formula  space group  functional  net moment [μB/atom]
EuRh3B2H2  Cmmm  r²SCAN  0.86
hexagonal ThRhGe  No. 189  r²SCAN  0.00